amorphous indium gallium zinc oxide with an atomic ratio of In:Ga:Zn = 5:1:6, O atom (bonded to 1 In, 1 Ga and 2 Zn at 2.01 to 2.13 Å), sample 5, generated by quenching, no defect introduced; LAK on r²SCAN geometries (remark: such values missed their lab check; a learned potential made the glass); C_Q(¹⁷O) -1.76 MHz
amorphous In-Ga-Zn oxide (In:Ga:Zn = 4:2:3), Ga atom (bonded to 5 O; 3.57 Å from the defect) at an O vacancy (charge 0; the missing O was bonded to 1 In, 1 Ga and 1 Zn; nearest metals Ga at 1.7 Å, Zn at 1.9 Å, In at 2.4 Å, Zn at 3.0 Å and Zn at 3.5 Å); DFT-r2SCAN (remark: not checked against measurements; a learned potential made the glass; with the core hole its sign may differ); ΔE_B(Ga 1s, initial state) with respect to the pristine-film Ga average 0.34 eV; initial-state chemical shift of the Ga 1s XPS binding energy from the same atom's defect-free value 0.07 eV
ordered Hf0.5Zr0.5O2 (Pc), defect pair of a silicon dopant on a hafnium site and an oxygen self-interstitial, polar orthorhombic phase, Hf and Zr in alternate (001) planes, charge +1, spin 1/2, about C1 symmetry, nucleus: O with 1 O at 1.31 Å and 1 Si at 1.83 Å, part of the defect and with the most spin; r²SCAN on HSE06 geometries (remark: this charge is never the stable one); ¹⁷O nuclear quadrupole coupling e²Qq/h 12.3 MHz; ∫(ρ↑ − ρ↓) dV over the atom's Voronoi cell 0.516 electrons
slab of orthorhombic Hf0.5Zr0.5O2 between the (001) faces of two tungsten electrodes, W atom (bonded to 1 F at 2.20 Å and 7 W at 2.60 to 3.28 Å; bonded to the added F; in the electrode's outer plane that the polarization points towards) at F on O's site (2.1 Å into the orthorhombic Hf0.5Zr0.5O2 from the electrode's outer plane that the polarization points towards) in a stack; r²SCAN ΔSCF (remark: atoms' shifts narrowly missed their lab check; one small model of the interface); W 4f BE shift vs. the same atom without the defect -0.12 eV